1. La3Rh6Bi5 (Pmmn): DFT (r2SCAN) mean atomic volume 23 Å³ per atom